Calculated properties

According to ωB97M-V//ωB97X-D3(BJ), gaseous ZrCl(OH)2 (name: chlorodihydroxozirconium) has a Zr 4d share of the extra electron's orbital in the relaxed anion of 49 %, a Zr 5s share of the extra electron's orbital in the relaxed anion of 43 %, a share of the extra electron's orbital in the relaxed anion that lies outside the free atoms' occupied shells of 5 % and a root-mean-square radius of the extra electron's orbital in the relaxed anion of 2.2 Å.